Calculated properties

Task: estimate the detailed balance with unit sticking on r²SCAN+rVV10//rev-vdW-DF2 result for AlF3 adsorbed on Mo(321) (remark: the same calculation in rev-vdW-DF2 missed its lab check on binding energies).
Answer: log10 of the rate constant for desorption in s⁻¹ at 200 °C -15.7, log10 of the rate constant for desorption in s⁻¹ at 300 °C -10.2 and log10 of the rate constant for desorption in s⁻¹ at 400 °C -6.3

Q: What does HSE06 ΔSCF on r²SCAN geometries give for the C–vacancy complex (CO–VO) in ordered Hf0.5Zr0.5O2 (space group Pc) (polar orthorhombic phase, Hf and Zr in alternate (001) planes, charge +2, on the O site with 2 Hf at 2.04 to 2.14 Å and 1 Zr at 2.17 Å and the O site with 2 Zr at 2.03 to 2.16 Å and 1 Hf at 2.13 Å, atom: Hf with 5 O at 2.07 to 2.14 Å and 1 C at 2.17 Å, 2.2 Å from the defect) (remark: such values missed their lab check, which had only other elements; the frozen core may make Hf's shifts 10 to 20% too large)?
A: The change in hafnium 4f binding energy from its perfect-crystal value is -0.41 eV.

Q: What does ωB97M-V//ωB97X-D3(BJ) give for the gas-phase dissociative ionization e⁻ + SiH(OEt)2 → SiH(OEt)⁺ + OEt + 2 e⁻ (remark: not checked against measurements; a structure keeps a stray imaginary mode)?
A: The thermodynamic threshold energy at 0 K is 11.41 eV.

Q: What does r²SCAN give for polar o-phase (Pca21) ZrO2 containing uncompensated O vacancies at a site concentration of 3.12% (Zr32O62 cell, single-domain (001) film at +2% equibiaxial strain, index 1 for the long axis and 3 for the direction of polarization with respect to fluorite) (remark: not checked against measurements)?
A: The d33,f along the film normal is -7.93 pm/V.

Task: estimate the r²SCAN+rVV10 result for the reaction OH* + AcOH → OAc* + H2O (AcOH = acetic acid) on methyl-terminated amorphous SiO2 with residual OH (2.8 Si-CH3 and 1.4 OH per nm²), a model of SiOCH (slab cell with a surface area of 1.45 nm²) (remark: one patch of a glass that a learned potential made; the slab may have a lower form).
Answer: bond distance of the new Si-O bond in the final state 1.66 Å

Q: What does HSE06 (partly with r²SCAN force constants) + T-matrix and Boltzmann transport give for a substitutional S impurity at the O site (SO) in beta-Ga2O3 (space group C2/m) (threefold O site next to two octahedrally coordinated Ga atoms, charge-neutral defect, isotropic average) (remark: the same calculation in r2SCAN missed its lab check)?
A: The 300 K lattice thermal conductivity at a defect density of 1E17 cm-3 is 16.2 W/(m K), the κ_ph (T = 300 K, n_def = 1 × 10¹⁸ cm⁻³) is 16.2 W/(m K), the κ_ph (T = 300 K, n_def = 1 × 10¹⁹ cm⁻³) is 16.1 W/(m K), the κ_L at 300 K with 1 × 10²⁰ defects/cm³ is 15.2 W/(m K) and the κ_L at 300 K with 1 × 10²¹ defects/cm³ is 11.1 W/(m K).

Q: What does ωB97X-D3(BJ) give for gaseous SeHF⁻ (doublet, anion of: fluorohydridoselenium)?
A: The zero-point vibrational energy (ZPVE) is 0.198 eV.

Task: estimate the HSE result for an interstitially incorporated O2 molecule in amorphous-phase InGaZnO4 (site by a void, relaxed structure for q = 0: triplet O2, r(O–Zn) = 2.46 Å at one end, no O–metal bond at the other) (remark: a learned potential made the glass; not checked against measurements, and a related check on crystals missed; one site in one model).
Answer: effective U of the defect 0.99 eV

Q: What does r²SCAN + dilute-defect thermodynamics with r²SCAN vibrations give for a Ni vacancy (VNi) in NiSi (space group Pnma) (remark: this method missed its lab check on diffusion in compounds)?
A: The log₁₀ of the thermal-equilibrium defect concentration per lattice site at 400 °C at exact stoichiometry is -9.1, the log10 of the equilibrium defect concentration per lattice site at 400 °C with 0.2 at.% excess Ni is -14.5 and the log10 of the equilibrium defect concentration per lattice site at 400 °C with 0.2 at.% excess Si is -2.9.

Task: estimate the r²SCAN result for an O atom (bonded to 1 In, 1 Ga and 2 Zn; 2.95 Å from the defect) at an O vacancy holding one H (charge -1; as H on metal; the missing O was bonded to 1 Ga and 2 Zn; nearest metals Zn at 1.6 Å, Ga at 1.6 Å, Zn at 2.2 Å, Zn at 2.6 Å and In at 3.3 Å) in a-In–Ga–Zn–O with cation ratio In:Ga:Zn = 2:1:1 (remark: such values missed their lab check; a learned potential made the glass; the structure isn't a minimum in HSE06; it may ionize in a larger cell; metals trap two of the electrons, and in HSE06 such forms are almost never as stable as charge +1).
Answer: ¹⁷O QCC (C_Q) 2.64 MHz and η (EFG) 0.62

Task: estimate the r²SCAN with semicore states result for an O atom (bonded to 2 In and 1 Zn at 2.01 to 2.12 Å) in a-In–Ga–Zn–O with cation ratio In:Ga:Zn = 3:1:2 (melt-quench model no. 5, without defects) (remark: such values missed their lab check; a learned potential made the glass).
Answer: ¹⁷O QCC (C_Q) 5.54 MHz

Q: What does r²SCAN give for vacancy-assisted diffusion of substitutional C on N sites in wurtzite AlN (space group P63mc) (path: the lowest for long-range travel within one plane, charge +2) (remark: a rival form or path lies close; not checked against measurements)?
A: The minimum eigenvalue of ΔP_ij = P_ij(saddle) − ⟨P_ij(ground state)⟩, averaged over orientations, P being the elastic dipole tensor (positive for expansion) is -8.0 eV, the middle principal value of the elastic dipole difference between the transition state and the orientational average of the ground state, positive for expansion is 0.8 eV and the maximum eigenvalue of the elastic dipole difference P_saddle − ⟨P_gs⟩, with ⟨ ⟩ the average over orientations (positive = expansive) is 14.3 eV.

Task: estimate the r²SCAN+rVV10//rev-vdW-DF2 result for Rh(CH2CHCH) adsorbed on the Rh (211) facet (remark: the same calculation in rev-vdW-DF2 missed its lab check; the slab's lower magnetic state isn't used).
Answer: formation energy with Rh(s), CH4(g) and H2(g) as reference states 2.45 eV

Task: estimate the HISS result for a substitutional Te impurity at the O site (TeO) in monoclinic HfO2 (space group P21/c) (O site with 4 Hf ligands, mean bond length 2.20 Å, net spin moment 0 μB when the charge is +4 and 1 μB when it is +3) (remark: it has rearranged away from the named sites; one charge is never the lowest (negative U); an unsure charge correction; this method missed its lab check).
Answer: (4+/3+) defect level above the top of the valence band 3.52 eV and (4+/3+) defect level below the bottom of the conduction band 3.06 eV

Task: estimate the HSE06 ΔSCF on r²SCAN+rVV10 geometries result for a C atom (in C6H19N2Si, which has no bond to the surface; bonded to 3 H and Si; C-Si 1.86 Å) of reacted SiMe2(NMe2)2 (turned into C6H19N2Si (with H from the slab, with no bond to the surface)) on TiO2(001) (anatase, hydroxylated, terminal OH at 4.7 nm⁻²) (surface concentration Γ = 0.78 nm⁻²) (remark: not checked against measurements; the real surface's full reconstruction is left out; other products may be lower).
Answer: C 1s core-level shift with respect to C bound to 3 H and Si in gaseous bis(dimethylamino)dimethylsilane 1.49 eV

Q: What does harmonic transition-state theory on r²SCAN+rVV10//rev-vdW-DF2 give for Al(CH3CH(CH2)CH3)(Me-amd)* → Al(CH3CH(CH2)CH3)* + Me-amd* on the Al/Co-terminated CoAl(110) surface (Me-amd: N,N'-dimethylacetamidinate) (remark: the same calculation in rev-vdW-DF2 missed its lab check on barriers; the slab's lower magnetic state isn't used)?
A: The decadic logarithm of the forward rate coefficient in s⁻¹ at 200 °C is 9.8, the decadic logarithm of the forward rate coefficient in s⁻¹ at 300 °C is 10.1, the decadic logarithm of the forward rate coefficient in s⁻¹ at 400 °C is 10.3 and the log10(k_rev/s⁻¹) at 300 °C, per site at unit coverages is 8.2.

Q: What does r²SCAN+rVV10//rev-vdW-DF2 give for breakdown of Ru(PF3)3 already adsorbed on ruthenium (0001) into Ru(PF3)2* and PF3* (remark: this method puts whole depositions too far uphill)?
A: The surface reaction energy ΔE, each adsorbate in its own cell is -0.29 eV.

Task: estimate the a mean-field microkinetic model on RPBE//rev-vdW-DF2 (worse than guessing on published processes) result for thermal ALD of TiAl on Al-terminated γ-TiAl(110) from Ti(N(CH3)2)3Cp, then Al(CH3)3, then H2 (doses: 10 Pa for 2 s then 100 Pa for 10 s then 100 Pa for 10 s, with 5 s purges) (remark: this model missed its lab check; the model has no sink for the precursor's carbon, so any that stays limits growth; the cycles deposit an excess of the co-reactant's metal, with solid C favoured; the co-reactant alone keeps depositing its own metal).
Answer: net areal density of Al atoms added per cycle at 400 °C 2.4 atoms/nm² and net areal density of Ti atoms added per cycle at 400 °C 0.00 atoms/nm²

Task: estimate the rev-vdW-DF2 result for Al(CH3CH(CH2)CH3)(Me-amd) adsorbed on Al/Ni-terminated NiAl(110) (Me-amd: N,N'-dimethylacetamidinate) (remark: this method missed its lab check).
Answer: formation energy relative to Al(s), CH4(g), NH3(g) and H2(g) 4.18 eV

Task: estimate the ωB97M-V//ωB97X-D3(BJ) result for the gas-phase dissociation RhCp(OH2)⁻ (in loosely held pieces) → RhCp⁻ + H2O (remark: not checked against measurements).
Answer: energy change on dissociation at 0 K 0.38 eV

Q: What does B2GP-PLYP-D3(BJ)//ωB97X-D3(BJ) give for gaseous HfF2(OH) (name: difluoro(hydroxo)hafnium) (remark: not checked against measurements)?
A: The IE_v is 7.75 eV, the AIE is 7.46 eV, the VEA is 0.88 eV, the adiabatic electron affinity (EA_a) is 0.95 eV and the anion VDE is 1.25 eV.

Q: What does GGA-PBEsol give for polar orthorhombic (Pca21) ZrO2 with Sb on 12.5% of the cation sites and compensating vacancies on 3.12% of the O sites (stress-free, one quasi-random Zr28Sb4O62 cell, single domain, axis 1 the long one and 3 along the polarization as counted from fluorite) (remark: not checked against measurements; uncertain, as one strain is very soft; functionals disagree widely)?
A: The piezoelectric tensor component d33 is -4.5 pm/V.

Q: What does ωB97X-D3(BJ) give for the gas-phase reaction Ru(C6H6) + C6H5OH → RuH(OC6H5)(C6H6) (second reactant: a molecular model of a phenolic hydroxyl; surface modeled: an oxidised carbon mask, or a resist)?
A: The internuclear distance R(H-O) of the ruptured bond in the reaction product is 2.43 Å, the residual H···O Mayer bond order in the product after cleavage of that bond is 0.03, the length of the newly formed Ru–H bond in the product is 1.61 Å, the MBO of the newly formed Ru–H bond in the product is 0.92, the length of the newly formed Ru–O bond in the product is 1.93 Å and the MBO of the newly formed Ru–O bond in the product is 0.74.

Task: estimate the r²SCAN on HSE06 geometries result for a substitutional Si impurity at the Zr site (SiZr) in monoclinic ZrO2 (charge -1, spin 1/2, about C1 symmetry, nucleus: Zr with 7 O at 2.04 to 2.28 Å, 3.46 Å from the atom with the most spin) (remark: the isotropic part is numerically unsure by about 3 MHz; the isotropic part lacks core polarization; in a test radical the isotropic part was over 25% off the all-electron value).
Answer: isotropic hyperfine parameter a for zirconium-91 -7.22 MHz

Q: What does PBEsol (partly with r²SCAN force constants) + T-matrix and Boltzmann transport give for Ni in an interstitial position (Ni_i) in diamond-cubic Ge (space group Fd-3m) (uncharged defects, concentration 1×10^20 cm^-3) (remark: the same calculation in r2SCAN missed its lab check; the host's gap nearly or wholly closes in this functional; rough, as an atom is too loosely held to be harmonic; sensitive to a small gap between the defect's levels)?
A: The average phonon-defect scattering rate at 0.5 THz due to force-constant changes only is 0.010 ns⁻¹, the average phonon-defect scattering rate at 1 THz due to force-constant changes only is 0.24 ns⁻¹, the average phonon-defect scattering rate at 1.5 THz due to force-constant changes only is 16 ns⁻¹, the average phonon-defect scattering rate at 2 THz due to force-constant changes only is 52 ns⁻¹, the average phonon-defect scattering rate at 3 THz due to force-constant changes only is 61 ns⁻¹ and the average phonon-defect scattering rate at 4 THz due to force-constant changes only is 15 ns⁻¹.

Q: What does HSE give for Ga on Nb's site in ferroelectric LiNbO3 (space group R3c) (remark: the carriers may be the host's own; a charge may not be stable; a further charge may be stable)?
A: The maximum stable charge state is 4 e.

Q: What does scalar-relativistic CCSD(T) give for an isolated pair of neutral K and Zr atoms (lowest electronic state found, classical scattering by the repulsive part of the potential, by centre-of-mass energy) (remark: not checked against measurements)?
A: The transport cross-section σ_tr at E = 100 eV is 4.32 Å², the transport cross-section σ_tr at E = 300 eV is 2.54 Å² and the transport cross-section σ_tr at E = 1000 eV is 1.27 Å².

Task: estimate the HISS result for a substitutional Au impurity at the Si site (AuSi) in 4H-SiC (space group P63mc) (Si(h) site, total magnetization 2 μ_B (q = -1) and 1 μ_B (q = -2)) (remark: this method missed its lab check).
Answer: (−/2−) defect level above the top of the valence band 2.43 eV and (−/2−) defect level below the bottom of the conduction band 1.25 eV

Task: estimate the ωB97M-V//ωB97X-D3(BJ) result for the gas-phase dissociative ionization e⁻ + HfH(NMe2)2 → HfH(NMe2)⁺ + NMe2 + 2 e⁻ (remark: not checked against measurements).
Answer: thermodynamic threshold energy at 0 K 10.27 eV

Task: estimate the a mean-field microkinetic model on optB88-vdW//rev-vdW-DF2 (worse than guessing on published processes) result for thermal atomic layer deposition of NbSi2 on the silicon-terminated (10-12) surface of NbSi2 from Nb(N(CH3)2)5, SiCl4 and H2 pulsed in that order (doses: 10 Pa for 2 s then 100 Pa for 10 s then 100 Pa for 10 s, with 5 s purges) (remark: this model missed its lab check; growth from the precursor alone may be false; the model has no sink for the precursor's carbon, so any that stays limits growth; some by-products' volatility is assumed; saturation is unsure, as dense layers rebuild the surface; self-limited growth, with solid C favoured; the precursor alone deposits more if its residues can form a compound).
Answer: net areal density of Nb atoms added per cycle at 400 °C 0.26 atoms/nm² and net areal density of Si atoms added per cycle at 400 °C 0.42 atoms/nm²

Task: estimate the r²SCAN-D4//ωB97X-D3(BJ) result for the gas-phase dissociative ionization e⁻ + InMe(OSiH3) → InMe + SiH3O⁺ (rearranged) + 2 e⁻ (remark: not checked against measurements).
Answer: thermodynamic threshold energy at 0 K 9.20 eV

Q: What does ωB97M-V/SMD//B3LYP-D4 give for Si-Si bond cleavage by aqueous OH⁻ in the Si(OSiH3)2(SiH3)-SiH3 cluster model of silicon beneath its native oxide (associative attack at 1 molar etchant, with 3 more water molecules included explicitly) (remark: this method missed its lab check; the change with temperature is unreliable; rough, as its top isn't a saddle)?
A: The largest free energy barrier at 80 °C measured from the reactants or any preceding minimum is 46.3 kJ mol⁻¹ and the common logarithm of the transition-state theory (TST) rate per bond per second in 1 molar etchant at 80 °C is 6.0.